{"compound": "the gas-phase dissociative electron attachment e⁻ + SnMe2(iPr) → SnMe(iPr)⁻ + CH3", "method": "ωB97M-V//ωB97X-D3(BJ)", "remark": "not checked against measurements", "thermochemical threshold energy at 0 K [eV]": 0.90}
{"compound": "gas-phase dissociative electron attachment e⁻ + i-C3F7CN → CF3CF(CF2)CN + F⁻", "system": "parent molecule: heptafluoroisobutyronitrile", "method": "B2GP-PLYP-D3(BJ)//ωB97X-D3(BJ)", "remark": "not checked against measurements", "thermochemical threshold energy at 0 K [eV]": 1.82}